crystal & symmetry & functional & remark & formation energy [eV/atom] \\
\hline
AuIn2Sn2Sb & R-3m & optB88-vdW & doubtful: it includes the strain energy of another functional's geometry & 0.06 \\